Simulation summary

LuAcS3 (Cmcm), gap: HSE06, wavelength: 589, thickness: 500
functional: r2SCAN+rVV10 with independent particles and HSE06's gap
high-frequency dielectric constant ε$_∞$ in the independent-particle approximation: 6.10

tetragonal EuSO$_4$ (No. 88), gap: HSE06, wavelength: 589, thickness: 500
functional: r2SCAN+rVV10 with independent particles and HSE06's gap
high-frequency dielectric constant ε$_∞$ in the independent-particle approximation: 3.05

triclinic Li$_2$C$_2$O$_4$ (No. 2), gap: HSE06, wavelength: 589, thickness: 500
functional: r2SCAN with independent particles and HSE06's gap
high-frequency dielectric constant ε$_∞$ in the independent-particle approximation: 2.59

ScGa3N4 (Pm-3m), gap: HSE06, wavelength: 589, thickness: 500
functional: r2SCAN with independent particles and HSE06's gap
high-frequency dielectric constant ε$_∞$ in the independent-particle approximation: 7.34

monoclinic BiO$_2$ (No. 15), gap: HSE06, wavelength: 589, thickness: 500
functional: r2SCAN with independent particles and HSE06's gap
high-frequency dielectric constant ε$_∞$ in the independent-particle approximation: 6.21

SrIn2S4 (Cmcm), gap: HSE06, wavelength: 589, thickness: 500
functional: r2SCAN+rVV10 with independent particles and HSE06's gap
high-frequency dielectric constant ε$_∞$ in the independent-particle approximation: 6.85

triclinic Na$_3$Mn$_2$O$_5$ (No. 2), gap: HSE06, wavelength: 589, thickness: 500
functional: r2SCAN+U with independent particles and HSE06's gap
high-frequency dielectric constant ε$_∞$ in the independent-particle approximation: 4.63

rhombohedral LiAg$_2$IrF$_6$ (No. 148), gap: HSE06, wavelength: 589, thickness: 500
functional: r2SCAN with independent particles and HSE06's gap
high-frequency dielectric constant ε$_∞$ in the independent-particle approximation: 3.03

monoclinic KSbSe$_2$ (No. 15), gap: HSE06, wavelength: 589, thickness: 500
functional: r2SCAN+rVV10 with independent particles and HSE06's gap
high-frequency dielectric constant ε$_∞$ in the independent-particle approximation: 6.88

orthorhombic LuCuS$_2$ (No. 62), gap: HSE06, wavelength: 589, thickness: 500
functional: r2SCAN+rVV10 with independent particles and HSE06's gap
high-frequency dielectric constant ε$_∞$ in the independent-particle approximation: 6.86

PoSeS (P3m1), gap: HSE06, wavelength: 589, thickness: 500
functional: r2SCAN+rVV10 with independent particles and HSE06's gap
high-frequency dielectric constant ε$_∞$ in the independent-particle approximation: 16.01

monoclinic Sr$_2$MgP$_2$ (No. 14), gap: HSE06, wavelength: 589, thickness: 500
functional: r2SCAN+rVV10 with independent particles and HSE06's gap
high-frequency dielectric constant ε$_∞$ in the independent-particle approximation: 6.95

rhombohedral FeVO$_3$ (No. 148), gap: HSE06, wavelength: 589, thickness: 500
functional: r2SCAN+U with independent particles and HSE06's gap
high-frequency dielectric constant ε$_∞$ in the independent-particle approximation: 6.75

NiSe6I2 (P-1), gap: HSE06, wavelength: 589, thickness: 500
functional: r2SCAN+rVV10 with independent particles and HSE06's gap
high-frequency dielectric constant ε$_∞$ in the independent-particle approximation: 8.58

orthorhombic CaAgP (No. 62), gap: HSE06, wavelength: 589, thickness: 500
functional: r2SCAN with independent particles and HSE06's gap
high-frequency dielectric constant ε$_∞$ in the independent-particle approximation: 11.02

RbCuThTe3 (Cmcm), gap: HSE06, wavelength: 589, thickness: 500
functional: r2SCAN+rVV10 with independent particles and HSE06's gap
high-frequency dielectric constant ε$_∞$ in the independent-particle approximation: 7.16

orthorhombic KCuHfSe$_3$ (No. 63), gap: HSE06, wavelength: 589, thickness: 500
functional: r2SCAN+rVV10 with independent particles and HSE06's gap
high-frequency dielectric constant ε$_∞$ in the independent-particle approximation: 7.84

orthorhombic CsBi$_2$CuS$_4$ (No. 36), gap: HSE06, wavelength: 589, thickness: 500
functional: r2SCAN+rVV10 with independent particles and HSE06's gap
high-frequency dielectric constant ε$_∞$ in the independent-particle approximation: 10.15

monoclinic BaSrS$_4$ (No. 5), gap: HSE06, wavelength: 589, thickness: 500
functional: r2SCAN+rVV10 with independent particles and HSE06's gap
high-frequency dielectric constant ε$_∞$ in the independent-particle approximation: 4.84

trigonal Y$_2$SiIBr (No. 156), gap: HSE06, wavelength: 1310, thickness: 500
functional: r2SCAN+rVV10 with independent particles and HSE06's gap
high-frequency dielectric constant ε$_∞$ in the independent-particle approximation: 11.74

tetragonal Cs$_2$BaBr$_4$ (No. 122), gap: HSE06, wavelength: 589, thickness: 500
functional: r2SCAN+rVV10 with independent particles and HSE06's gap
high-frequency dielectric constant ε$_∞$ in the independent-particle approximation: 3.13

tetragonal KAcSn$_2$O$_6$ (No. 121), gap: HSE06, wavelength: 589, thickness: 500
functional: r2SCAN+rVV10 with independent particles and HSE06's gap
high-frequency dielectric constant ε$_∞$ in the independent-particle approximation: 3.86

monoclinic CsSbSe$_2$ (No. 14), gap: HSE06, wavelength: 589, thickness: 500
functional: r2SCAN+rVV10 with independent particles and HSE06's gap
high-frequency dielectric constant ε$_∞$ in the independent-particle approximation: 6.80